Relaxed structures from a DFT study of S on O's site near the interface of amorphous HfO2 on monolayer MoS2

They can include metastable forms and reference structures, such as a clean host or a free molecule. Learned potentials proposed many of the starting structures, and made any amorphous part.

A periodic cell (H16Hf92Mo32O191S65, charge +1, net moment 1 μB), relaxed in HSE06+D3(BJ):
396
Lattice="12.6898 10.9897 0 -12.6898 10.9897 0 0 0 19.6023" pbc="T T T"
S -3.291 4.092 1.529
S -0.113 4.096 1.539
S -1.702 6.836 1.493
S 1.474 6.849 1.535
S -4.903 6.851 1.51
S 7.782 6.865 1.52
S -9.638 9.617 1.539
S -6.483 9.607 1.535
S -3.288 9.612 1.498
S -0.093 9.609 1.493
S 3.064 9.619 1.546
S 9.391 9.628 1.54
S -8.079 12.36 1.545
S -4.901 12.353 1.484
S -1.685 12.362 1.514
S 1.477 12.355 1.54
S 7.782 12.353 1.532
S -6.497 15.105 1.528
S -3.285 15.095 1.507
S -0.103 15.096 1.526
S 6.198 15.098 1.544
S -1.704 17.84 1.501
S 1.472 17.846 1.538
S -0.106 20.605 1.515
S 1.458 1.36 1.551
S 3.04 4.107 1.575
S 4.605 6.88 1.582
S 6.203 9.618 1.568
S 4.619 12.36 1.562
S 10.983 12.357 1.555
S 3.047 15.099 1.576
S 4.605 17.862 1.574
Mo -3.305 5.943 3.036
Mo -4.881 8.688 3.038
Mo -1.695 8.684 3.01
Mo -3.297 11.439 3.012
Mo -4.885 14.188 3.026
Mo -3.306 16.933 3.033
Mo -1.696 19.673 3.037
Mo -0.127 0.436 3.083
Mo -1.709 3.202 3.084
Mo 1.456 3.187 3.101
Mo -6.474 5.948 3.073
Mo -0.122 5.939 3.058
Mo 3.04 5.941 3.102
Mo 6.214 5.945 3.074
Mo -8.057 8.7 3.085
Mo 1.467 8.686 3.057
Mo 4.629 8.7 3.107
Mo 7.796 8.688 3.067
Mo -9.652 11.435 3.09
Mo -6.468 11.439 3.056
Mo -0.118 11.426 3.054
Mo 3.039 11.44 3.098
Mo 6.209 11.444 3.095
Mo 9.376 11.448 3.07
Mo -8.055 14.185 3.092
Mo -1.704 14.192 3.056
Mo 1.458 14.179 3.094
Mo 4.63 14.187 3.103
Mo 7.798 14.19 3.062
Mo -0.123 16.93 3.057
Mo 3.04 16.934 3.101
Mo 1.465 19.676 3.067
S -3.278 9.595 4.541
S -4.857 12.358 4.546
S 1.44 1.345 4.62
S -3.307 4.13 4.599
S -0.131 4.13 4.617
S 3.053 4.107 4.642
S -4.872 6.872 4.585
S -1.729 6.867 4.556
S 1.448 6.864 4.614
S 4.64 6.855 4.632
S 7.814 6.854 4.593
S -9.649 9.598 4.622
S -6.445 9.606 4.598
S -0.126 9.583 4.563
S 3.027 9.601 4.628
S 6.229 9.607 4.636
S 9.403 9.583 4.565
S -8.043 12.343 4.611
S -1.738 12.342 4.574
S 1.43 12.336 4.613
S 4.625 12.355 4.64
S 7.796 12.37 4.613
S 10.952 12.35 4.615
S -6.446 15.099 4.601
S -3.306 15.104 4.576
S -0.137 15.112 4.604
S 3.045 15.102 4.644
S 6.232 15.113 4.614
S -1.731 17.841 4.563
S 1.447 17.851 4.618
S 4.643 17.856 4.623
S -0.121 20.568 4.588
H 9.046 10.132 6.685
H -1.404 7.445 6.929
H -4.425 10.963 6.957
H -1.488 18.283 6.986
S -6.674 11.936 7.095
H -3.7 3.408 7.154
O -0.785 10.627 7.239
O 2.491 13.039 7.239
H -3.58 14.484 7.163
O 11.844 10.63 7.288
O -3.538 10.8 7.294
O -10.213 12.925 7.304
O -0.639 13.563 7.335
H 6.278 16.377 7.348
O -0.618 2.56 7.357
H 6.284 5.547 7.383
O -0.545 7.507 7.356
O 9.122 10.811 7.36
O -0.626 18.433 7.385
O -5.954 6.231 7.477
O 6.761 6.37 7.541
Hf -1.928 12.138 7.494
O 1.599 4.754 7.626
Hf 10.716 12.188 7.56
O 1.577 15.736 7.622
O 3.628 17.571 7.597
O 3.638 6.617 7.655
O -10.942 9.609 7.84
O 4.295 9.803 7.823
O 5.319 14.851 7.785
O 8.927 13.817 7.926
O -3.723 13.919 7.937
O -7.32 14.919 7.881
O 1.901 9.78 7.954
O -8.522 9.858 8.019
Hf 3.606 4.746 8.326
O -1.684 4.988 8.337
Hf -10.001 11.3 8.339
Hf 3.086 11.508 8.319
O 5.163 12.08 8.264
Hf 1.026 13.834 8.34
Hf 3.58 15.681 8.265
O -1.688 15.976 8.344
Hf 1.04 2.885 8.363
Hf -0.021 9.27 8.405
Hf -0.198 20.198 8.419
O -5.105 8.876 8.485
O 7.551 8.988 8.508
Hf 0.082 5.823 8.562
Hf 3.241 8.233 8.628
Hf 0.091 16.775 8.59
Hf 3.182 19.122 8.627
Hf 6.57 13.573 8.662
Hf -5.875 13.818 8.665
Hf -6.71 10.008 8.827
Hf 5.958 10.207 8.854
O 1.282 7.517 9.053
O 1.266 18.448 9.084
Hf -5.492 6.891 9.227
O -5.296 11.62 9.18
O 0.93 1.075 9.286
Hf 7.213 7.041 9.295
O 7.473 11.663 9.264
O 1.035 12.091 9.287
O -3.561 6.436 9.413
O -1.978 8.843 9.395
Hf -3.575 10.028 9.357
Hf 9.052 10.088 9.425
O -2.213 11.68 9.401
O -3.546 17.473 9.442
O -2.031 19.851 9.435
O -7.388 8.003 9.509
O 10.434 11.719 9.454
O 2.917 3.242 9.604
Hf -3.082 4.407 9.608
O 5.291 8.09 9.574
O 2.955 14.195 9.592
Hf -3.052 15.441 9.644
O -5.189 15.549 9.588
O 7.462 15.453 9.562
O 0.526 4.254 9.894
O 0.549 15.227 9.913
O 3.689 16.545 10.139
O 3.71 5.548 10.203
O -9.617 11.192 10.307
O 3.153 11.175 10.32
O 0.438 20.673 10.327
O -0.501 6.548 10.438
O 0.443 9.701 10.355
O -6.742 13.569 10.423
O 5.936 13.551 10.521
O -0.522 17.541 10.459
O -1.606 3.199 10.602
O -1.606 14.205 10.617
O 3.041 8.305 10.744
O -6.997 10.589 10.689
O 3.056 19.272 10.734
O 5.772 10.57 10.787
O -4.186 13.628 10.85
Hf -2.477 7.359 10.94
O -4.216 8.553 10.852
O 8.423 8.553 10.88
O 8.517 13.655 11.005
Hf -2.49 18.36 10.984
O -6.205 6.222 11.108
O 6.464 6.24 11.128
Hf 0.871 7.936 11.18
O -3.87 10.951 11.236
Hf -11.59 11.512 11.222
Hf 1.152 11.516 11.186
Hf 0.858 18.921 11.19
Hf 4.598 7.016 11.305
O 8.837 10.95 11.332
Hf -5.653 12.047 11.346
Hf -2.414 12.549 11.267
Hf 10.262 12.572 11.336
Hf 4.606 17.943 11.304
O -2.442 5.354 11.379
Hf 7.058 12.062 11.447
O -2.435 16.354 11.42
Hf 2.929 4.003 11.478
Hf 2.933 14.986 11.455
Hf -0.51 4.68 11.644
Hf -5.884 15.162 11.584
Hf 6.839 15.158 11.574
Hf -0.494 15.676 11.665
Hf -8.7 10.201 11.827
Hf 4.021 10.226 11.874
O 1.489 5.431 11.966
O 1.509 16.428 11.962
O 1.754 2.303 12.094
O -1.045 8.263 12.116
O 1.789 13.293 12.098
O -1.046 19.268 12.142
O -0.691 0.758 12.202
O -0.672 11.766 12.151
O -7.815 15.191 12.31
O 4.875 15.269 12.279
O -7.494 8.62 12.446
O 5.181 8.622 12.514
O -10.658 10.245 12.474
O 2.062 10.266 12.495
Hf -4.422 9.318 12.742
Hf 8.246 9.315 12.788
O -4.5 4.696 13.044
O -3.402 7.419 12.993
O 1.525 7.897 13.031
O -8.152 11.639 12.981
O 4.568 11.663 13.026
O -5.81 13.417 12.969
O 6.854 13.444 13.049
O -4.513 15.672 13.022
O -3.415 18.405 13.009
O 1.523 18.879 13.033
O 3.756 6.527 13.133
O -5.597 10.878 13.099
O 7.124 10.896 13.202
O -2.903 12.711 13.236
O 3.769 17.551 13.152
O 9.793 12.702 13.311
O -0.39 3.599 13.376
O -0.367 14.58 13.375
O 9.948 9.84 13.532
O -2.732 9.871 13.481
O -0.495 17.151 13.644
O 2.762 4.037 13.688
O -0.493 6.172 13.67
O 2.787 15.031 13.677
Hf 1.768 6.088 13.992
Hf -1.63 7.973 14.047
Hf 1.791 17.073 13.994
Hf 1.305 2.608 14.149
Hf -1.51 11.386 14.102
Hf 1.337 13.598 14.148
Hf -1.634 18.949 14.079
O -6.666 5.994 14.2
O 6.019 5.963 14.194
Hf 11.163 11.358 14.153
Hf 5.005 7.745 14.349
Hf -7.646 7.798 14.315
Hf -4.149 14.02 14.267
Hf 8.536 14.033 14.301
Hf -4.626 6.313 14.398
O -5.498 8.343 14.369
O 7.169 8.326 14.396
Hf 1.598 9.469 14.388
Hf -6.795 11.892 14.396
Hf -4.639 17.293 14.403
Hf 1.594 20.447 14.386
Hf 4.623 4.492 14.452
O -0.436 9.636 14.501
Hf 5.897 11.906 14.468
Hf 4.642 15.496 14.452
O -0.44 20.595 14.547
O -10.999 11.534 14.659
O 1.721 11.542 14.675
O -9.138 9.119 14.819
O 3.548 9.104 14.849
O -2.679 6.204 15.138
O -7.904 13.498 15.109
O 4.785 13.52 15.14
O -2.691 17.178 15.134
Hf -1.122 4.801 15.195
Hf -1.116 15.788 15.165
O -0.253 1.765 15.349
O 0.935 4.571 15.331
O -0.236 12.762 15.33
O 0.94 15.564 15.321
O 1.312 7.556 15.373
O -2.495 14.274 15.421
O 1.353 18.537 15.373
O -2.502 3.293 15.467
O -4.874 4.564 15.513
O 3.433 5.875 15.467
O -5.176 12.789 15.492
O 7.52 12.803 15.547
O -4.873 15.534 15.499
O 3.42 16.818 15.482
O -6.979 10.316 15.609
O 5.696 10.324 15.675
O -2.71 8.729 15.848
O 10.174 11.539 15.822
O -2.498 11.553 15.777
O 9.949 8.722 15.884
O 2.254 2.595 16.1
O 2.261 13.597 16.112
O -7.451 7.839 16.346
O 5.236 7.823 16.373
O -0.704 17.554 16.405
O -0.7 6.516 16.479
O -4.839 6.97 16.467
O 7.843 6.951 16.471
Hf -5.627 8.929 16.575
Hf 7.057 8.918 16.598
O -11.049 9.681 16.635
O 1.639 9.689 16.643
O -7.413 15.51 16.573
O 5.287 15.525 16.595
Hf -11.414 11.714 16.71
Hf 1.283 11.724 16.714
Hf -8.806 9.516 16.834
Hf 3.884 9.525 16.855
Hf -1.463 2.089 17.046
Hf -1.46 13.09 17.015
Hf -2.509 7.143 17.109
O -4.604 10.548 17.109
Hf -8.459 13.445 17.074
Hf 4.23 13.465 17.1
O -0.862 15.085 17.14
Hf -2.515 18.116 17.115
O -0.85 4.07 17.167
O 8.072 10.54 17.164
Hf 0.82 18.726 17.244
Hf 1.224 3.983 17.298
Hf -5.481 5.097 17.33
Hf 0.824 7.733 17.254
Hf -2.422 10.209 17.32
O -9.353 11.526 17.28
O 3.337 11.537 17.302
Hf 1.218 14.988 17.291
Hf -5.49 16.07 17.317
Hf 3.794 5.995 17.446
Hf 10.255 10.197 17.363
O -0.62 11.137 17.39
O 12.068 11.117 17.407
Hf 3.796 16.984 17.447
Hf -4.941 12.556 17.468
Hf 7.747 12.56 17.517
O 1.641 5.923 17.848
O 3.05 7.922 17.799
O 1.62 16.926 17.849
O 3.061 18.912 17.792
O -1.072 8.491 17.919
O -6.884 12.56 17.885
O 5.801 12.585 17.919
O -1.079 19.453 17.942
O 0.554 2.206 18.01
O 3.251 3.996 18.027
O 0.537 13.218 17.999
O 3.242 15.005 18.044
O -7.051 9.514 18.109
O 5.636 9.47 18.149
O -4.867 14.432 18.112
O 7.832 14.447 18.129
O -3.52 5.687 18.218
O -3.72 8.554 18.228
O -2.948 12.276 18.156
O 9.745 12.266 18.2
O -3.53 16.657 18.216
O 8.962 8.526 18.254
H -6.884 10.404 18.447
O -7.02 6.1 18.503
O 5.663 6.069 18.507
H 5.82 10.341 18.52
H -3.146 4.909 18.64
H -3.161 15.878 18.639
H -6.868 6.841 19.093
H 5.822 6.811 19.095
H 8.85 8.387 19.196
H -3.819 8.451 19.176

A periodic cell (H16Hf92Mo32O191S65), relaxed in HSE06+D3(BJ):
396
Lattice="12.6898 10.9897 0 -12.6898 10.9897 0 0 0 19.6023" pbc="T T T"
S 1.158 1.426 1.502
S -3.57 4.163 1.542
S -0.414 4.166 1.521
S 2.743 4.175 1.511
S -5.169 6.919 1.508
S -1.989 6.911 1.504
S 1.179 6.923 1.504
S 4.337 6.939 1.525
S 7.527 6.926 1.507
S -9.922 9.667 1.485
S -6.759 9.676 1.516
S -3.577 9.695 1.529
S -0.392 9.687 1.504
S 2.775 9.687 1.523
S 5.93 9.685 1.546
S 9.109 9.696 1.536
S -8.35 12.419 1.475
S -5.163 12.42 1.5
S 4.342 12.418 1.543
S 7.518 12.419 1.532
S -0.395 15.147 1.542
S -6.747 15.162 1.495
S -3.556 15.151 1.534
S 5.931 15.151 1.53
S -1.983 17.895 1.506
S 1.184 17.895 1.511
S 4.333 17.91 1.53
S -0.4 20.667 1.49
S -1.974 12.429 1.56
S 1.183 12.413 1.55
S 10.696 12.429 1.556
S 2.756 15.147 1.557
Mo -3.583 6.011 3.05
Mo -0.4 6.005 3.046
Mo 2.762 6.004 3.046
Mo 5.936 6.005 3.035
Mo -1.977 8.748 3.029
Mo 1.186 8.749 3.041
Mo -8.342 8.762 3.043
Mo -5.18 8.753 3.037
Mo -9.937 11.503 3.018
Mo -6.764 11.51 3.035
Mo -8.345 14.249 3.017
Mo -5.17 14.247 3.041
Mo -3.582 16.996 3.046
Mo -1.976 19.736 3.028
Mo 1.185 19.738 3.026
Mo -0.403 0.499 3.058
Mo -1.986 3.269 3.088
Mo 1.174 3.251 3.056
Mo -6.754 6.008 3.051
Mo 7.515 8.749 3.052
Mo 4.35 8.758 3.068
Mo -3.59 11.513 3.058
Mo -0.398 11.488 3.083
Mo 2.763 11.501 3.086
Mo 5.934 11.505 3.079
Mo 9.102 11.511 3.075
Mo 1.179 14.239 3.099
Mo 4.353 14.246 3.082
Mo -1.983 14.257 3.094
Mo 7.522 14.252 3.067
Mo -0.398 16.992 3.057
Mo 2.764 16.992 3.067
S -3.583 9.645 4.544
S -8.366 12.428 4.536
S 1.179 1.41 4.576
S -3.585 4.193 4.608
S -0.388 4.192 4.601
S 2.779 4.167 4.581
S -5.171 6.936 4.58
S -1.995 6.925 4.571
S 1.19 6.917 4.583
S 4.356 6.91 4.584
S 7.517 6.918 4.578
S -0.394 9.633 4.571
S 9.119 9.638 4.555
S -9.929 9.678 4.569
S -6.76 9.681 4.585
S 2.76 9.654 4.605
S 5.941 9.661 4.612
S -5.189 12.422 4.583
S -2.011 12.404 4.617
S 1.173 12.398 4.625
S 4.352 12.415 4.623
S 7.515 12.426 4.615
S 10.695 12.407 4.614
S -6.764 15.162 4.567
S -3.599 15.175 4.599
S -0.4 15.187 4.622
S 2.779 15.171 4.623
S 5.942 15.18 4.6
S -1.999 17.913 4.572
S 1.188 17.922 4.59
S 4.358 17.925 4.587
S -0.388 20.631 4.559
H -3.738 10.13 6.667
H 8.997 10.126 6.684
H -1.402 7.435 6.953
H -1.455 18.344 6.978
H -3.712 3.408 7.148
O -10.319 12.933 7.19
O 2.492 13.038 7.235
H -3.612 14.454 7.159
O -0.648 2.575 7.335
O -0.755 10.656 7.255
O 11.873 10.65 7.269
O -0.629 13.548 7.324
O -0.534 7.514 7.357
O -3.513 10.756 7.359
O 9.136 10.793 7.361
S -7.316 12.079 7.372
H 6.302 16.387 7.387
O -0.585 18.463 7.37
H 6.313 5.514 7.454
O -5.919 6.237 7.503
O 6.794 6.353 7.544
Hf -1.941 12.147 7.519
Hf 10.715 12.182 7.542
O 1.605 4.761 7.618
O 3.637 6.636 7.649
O 1.589 15.734 7.625
O 3.65 17.542 7.617
O 4.312 9.81 7.828
O 5.342 14.848 7.796
O -10.858 9.676 7.878
O 8.923 13.812 7.916
O -3.728 13.865 7.918
O -7.272 15.01 7.914
O -8.452 9.728 7.974
O 1.916 9.791 7.97
Hf 1.032 2.86 8.321
Hf 3.625 4.756 8.316
O -1.658 4.995 8.345
Hf -9.791 11.37 8.257
Hf 3.105 11.519 8.327
O 5.185 12.081 8.267
Hf 1.027 13.835 8.341
Hf 3.597 15.665 8.28
O -1.664 15.973 8.348
Hf -0.016 9.281 8.414
Hf -0.106 20.239 8.398
O -5.083 8.897 8.485
O 7.572 8.983 8.51
Hf 0.115 5.823 8.568
Hf 3.255 8.243 8.634
Hf -5.899 13.728 8.64
Hf 0.108 16.791 8.585
Hf 3.232 19.112 8.647
Hf 6.601 13.574 8.67
Hf -6.656 10.112 8.78
Hf 5.981 10.207 8.858
O 1.294 7.527 9.06
O 1.279 18.476 9.072
Hf -5.477 6.934 9.246
O 0.999 1.096 9.276
Hf 7.239 7.032 9.291
O -5.188 11.626 9.26
O 7.498 11.659 9.268
O 1.053 12.099 9.301
O -3.543 6.434 9.429
O -1.953 8.845 9.415
Hf -3.568 10.04 9.406
Hf 9.093 10.071 9.42
O -2.213 11.7 9.421
O 10.452 11.717 9.441
O -3.523 17.461 9.444
O -1.986 19.848 9.425
O 2.959 3.224 9.566
Hf -3.058 4.409 9.61
O -7.364 7.962 9.553
O 5.312 8.087 9.574
O 2.972 14.17 9.601
O 7.489 15.429 9.571
O -5.149 15.503 9.593
Hf -3.033 15.425 9.653
O 0.573 4.261 9.9
O 0.574 15.238 9.904
O 3.707 5.554 10.194
O 3.718 16.516 10.159
O -9.567 11.17 10.268
O 3.177 11.171 10.329
O 0.449 20.689 10.327
O 0.462 9.706 10.365
O -6.691 13.549 10.44
O -0.475 6.547 10.451
O 5.967 13.54 10.533
O -0.479 17.539 10.468
O -1.572 3.195 10.59
O -1.56 14.196 10.617
O -6.953 10.582 10.68
O 3.064 8.303 10.752
O 5.797 10.568 10.791
O 3.077 19.252 10.753
Hf -2.449 7.352 10.945
O -4.201 8.544 10.865
O 8.461 8.546 10.877
O -4.126 13.635 10.931
O 8.555 13.645 11.014
Hf -2.451 18.356 10.968
O -6.159 6.207 11.13
O 6.486 6.226 11.115
Hf 0.892 7.94 11.185
Hf -11.533 11.512 11.178
Hf 1.18 11.511 11.194
Hf 0.889 18.943 11.181
Hf 4.623 7.001 11.297
O -3.794 10.933 11.307
O 8.877 10.94 11.329
Hf -5.597 12.027 11.348
Hf -2.374 12.555 11.3
Hf 10.306 12.564 11.325
Hf 4.649 17.925 11.306
Hf 2.949 3.99 11.447
O -2.414 5.344 11.382
Hf 7.101 12.052 11.443
O -2.401 16.349 11.412
Hf 2.975 14.964 11.468
Hf -0.475 4.675 11.635
Hf -5.844 15.143 11.567
Hf 6.876 15.147 11.579
Hf -0.459 15.67 11.661
Hf -8.66 10.184 11.791
Hf 4.049 10.214 11.876
O 1.519 5.424 11.97
O 1.546 16.389 11.977
O 1.796 2.297 12.083
O -1.02 8.263 12.129
O 1.817 13.282 12.109
O -1.017 19.268 12.141
O -0.644 0.76 12.188
O -0.633 11.757 12.18
O -7.793 15.188 12.288
O 4.915 15.259 12.295
O -7.463 8.606 12.45
O 5.213 8.61 12.507
O -10.623 10.225 12.451
O 2.091 10.256 12.5
Hf -4.382 9.311 12.758
Hf 8.287 9.308 12.782
O -3.371 7.407 13.003
O 1.554 7.889 13.034
O -8.142 11.607 12.988
O 4.585 11.648 13.04
O -5.79 13.405 12.99
O -4.483 15.665 13.027
O -3.38 18.397 13.006
O 1.546 18.859 13.027
O -4.466 4.686 13.058
O 3.789 6.521 13.134
O -5.575 10.856 13.104
O 6.891 13.428 13.054
O 7.154 10.883 13.196
O 3.801 17.536 13.174
O -2.858 12.699 13.274
O 9.833 12.697 13.305
O -0.354 3.592 13.37
O -0.344 14.569 13.379
O -2.699 9.85 13.526
O 9.985 9.835 13.53
O -0.467 17.139 13.646
O 2.795 4.029 13.676
O -0.461 6.167 13.675
O 2.825 15.009 13.689
Hf 1.804 6.076 13.987
Hf 1.823 17.059 13.995
Hf 1.342 2.599 14.132
Hf -1.596 7.962 14.06
Hf -1.474 11.369 14.123
Hf 11.209 11.351 14.133
Hf -1.598 18.938 14.071
O -6.631 5.989 14.219
O 6.052 5.953 14.191
Hf 1.363 13.589 14.152
Hf 5.04 7.736 14.34
Hf -7.616 7.794 14.313
Hf -4.124 14.008 14.268
Hf 8.574 14.021 14.301
Hf 4.655 4.481 14.43
Hf -4.592 6.304 14.41
O -5.462 8.334 14.382
O 7.205 8.318 14.391
Hf 1.633 9.458 14.391
Hf -6.776 11.884 14.38
Hf -4.604 17.281 14.397
Hf 1.63 20.439 14.364
O -0.398 9.618 14.522
Hf 5.93 11.901 14.46
Hf 4.673 15.492 14.463
O -0.404 20.586 14.542
O -10.965 11.524 14.644
O 1.748 11.532 14.682
O -9.112 9.103 14.824
O 3.586 9.098 14.846
O -7.872 13.495 15.103
O 4.826 13.515 15.15
O -2.659 17.169 15.134
Hf -1.085 4.795 15.19
O -2.646 6.198 15.151
Hf -1.089 15.773 15.166
O -0.215 1.756 15.339
O 0.971 4.562 15.325
O -0.206 12.751 15.344
O 0.968 15.548 15.321
O 1.359 7.544 15.375
O -2.471 14.265 15.44
O 1.38 18.528 15.367
O -2.464 3.285 15.463
O -4.835 4.556 15.526
O 3.468 5.855 15.464
O -5.145 12.771 15.496
O 7.556 12.795 15.55
O -4.839 15.526 15.503
O 3.437 16.792 15.501
O -6.948 10.302 15.601
O 5.734 10.319 15.671
O -2.465 11.538 15.799
O 10.218 11.528 15.806
O -2.667 8.718 15.876
O 9.982 8.71 15.877
O 2.292 2.585 16.088
O 2.297 13.586 16.117
O -7.428 7.827 16.349
O 5.273 7.816 16.364
O -0.671 17.533 16.413
O -0.657 6.506 16.478
O 7.878 6.946 16.473
O -4.807 6.972 16.487
Hf -5.608 8.926 16.564
Hf 7.095 8.912 16.581
O -11.019 9.673 16.628
O 1.679 9.679 16.646
O -7.377 15.501 16.576
O 5.32 15.521 16.609
Hf -11.38 11.704 16.695
Hf 1.317 11.714 16.72
Hf -8.783 9.505 16.83
Hf 3.923 9.515 16.849
Hf -1.427 2.081 17.032
Hf -1.429 13.082 17.025
Hf -2.46 7.131 17.127
O -4.572 10.523 17.14
Hf -8.423 13.434 17.067
Hf 4.263 13.454 17.107
O -0.826 15.073 17.146
Hf -2.481 18.105 17.112
O -0.812 4.061 17.162
O 8.109 10.531 17.161
Hf 0.854 18.716 17.239
Hf 1.264 3.973 17.286
Hf -5.453 5.094 17.337
Hf 0.872 7.72 17.256
Hf -2.381 10.195 17.339
Hf 10.293 10.188 17.344
O -9.322 11.517 17.271
O 3.372 11.526 17.305
Hf 1.254 14.979 17.29
Hf -5.462 16.062 17.315
Hf 3.832 5.981 17.441
O -0.582 11.129 17.411
O 12.102 11.114 17.404
Hf -4.909 12.542 17.466
Hf 7.776 12.553 17.517
Hf 3.826 16.976 17.459
O 3.092 7.911 17.795
O 3.084 18.906 17.795
O 1.685 5.907 17.852
O -1.006 8.472 17.931
O -6.854 12.538 17.88
O 5.83 12.565 17.925
O 1.654 16.914 17.857
O -1.037 19.447 17.929
O 0.592 2.198 17.997
O 3.291 3.979 18.024
O 0.576 13.212 18.007
O -7.025 9.514 18.101
O 5.68 9.458 18.138
O -4.853 14.42 18.115
O 7.844 14.439 18.14
O 3.277 14.991 18.055
O -3.484 5.67 18.224
O -2.92 12.273 18.168
O 9.775 12.269 18.183
O -3.498 16.645 18.214
O -3.624 8.543 18.274
O 9.02 8.521 18.256
H -6.858 10.411 18.421
O -6.994 6.105 18.518
O 5.693 6.076 18.509
H 5.862 10.331 18.504
H -3.115 4.882 18.628
H -3.128 15.862 18.627
H 5.863 6.843 19.061
H -6.824 6.861 19.085
H -3.716 8.442 19.222
H 8.909 8.402 19.2
